W(110) (clean surface), surface W atom (bonded to 10 W, and to 2 C and Hf of the adsorbate; 0.3 Å above the adsorbate-free surface's top heavy atom) beside intact adsorbed HfCp(NMe2)3, surface coverage 0.88 nm⁻²
functional: RPBE ΔSCF on r2SCAN+rVV10 geometries
remark: its lab check passed, but had no case like this; partly dissociated, with a bond stretched by over 18%
W 4f7/2 core-level binding energy (CLBE, Fermi-level reference, aligned to one measured peak): 31.58 eV
W 4f7/2 core-level shift with respect to the substrate line: 0.19 eV